Simulation summary

Within r²SCAN, a (20-1)-oriented CaMoN3 surface (C2/m, No. 12) is found to have a surface energy per unit area of 1.03 J m-2.